First-principles data

With HSE06, we obtain for ScV2 [P6/mmm, No. 191] a density of states within about 0.2 eV of the Fermi level of 0.548 states/eV per atom and a mean Fermi velocity of 4.384 10⁵ m/s.
Calculations on La5O12V2 [C2/m, No. 12] (spins ferromagnetic) with r2SCAN yield a computed band gap of 0.70 eV.
With PET-OMat-S (machine-learned potential), we obtain for Mo6W [C2/m, No. 12] (+1.6% biaxial strain in the (001) plane) a volume of 16.1 Å³/atom.
Calculations on Cd2Cu2SSe3 [Cmmm, No. 65] with PET-MAD-S 1.6 (machine-learned potential) yield a volume of 19.5 Å³/atom.
With HSE06, we obtain for O6PtSiSr2 [I4/m, No. 87] (on the lattice of Sr2TiPtO6) a computed smallest direct gap of 1.447 eV.
With WC, we obtain for chalcopyrite AgAlSe2 (+0.8% uniaxial strain along [110]) a computed band gap of 1.03 eV. As measured, unstrained AgAlSe2 (chalcopyrite, I-42d) has a band gap of 2.55 eV.
Calculations on In2PbC [P63/mmc] with BEEF-vdW yield an energy of formation of 0.66 eV/atom.
Calculations on Cu2O3Sr [Pmmn, No. 59] (-0.8% biaxial strain in the (010) plane) with PET-MAD-S 1.6 (machine-learned potential) yield an energy relative to the unstrained cell of 0.972 meV/atom and a mean in-plane stress, positive in tension of -1.478 GPa.
Calculations on AuMgSc [P-62m, No. 189] with r2SCAN+SOC yield an energy of formation of -0.69 eV/atom.
Calculations on CuIn3Zr4 [P4/mmm, No. 123] with r2SCAN yield a volume of 20.7 Å³/atom.
Calculations on Ir6SnGe [I-42m] with PBEsol yield a density of states within about 0.4 eV of the Fermi level of 0.690 states/eV per atom.
Calculations on CoNi3Si8 [Cmmm, No. 65] (+2.25% biaxial strain in the (010) plane) with r2SCAN (remark: doubtful) yield an energy relative to the unstrained cell of 8.154 meV/atom.
With r2SCAN, we obtain for C3GeSi3 [R3m, No. 160] a volume of 12.2 Å³/atom.
With r2SCAN, we obtain for Cu3InS4Sr [Ama2, No. 40] an energy of formation of -0.88 eV/atom.
With r2SCAN+rVV10, we obtain for CoMnNi2 [Pmmm, No. 47] a computed band gap of 0.00 eV.
Calculations on GeO2 [C2/m, No. 12] with r2SCAN yield a density of 5.908 g/cm³, a mean distance to the nearest neighbour of 1.889 Å, a lattice constant a of 13.63 Å, a lattice constant b of 2.877 Å, a lattice constant c of 4.504 Å and a β of the conventional cell of 92.98 °. When GeO2 (amorphous) is measured, the density is 3.62 g/cm³.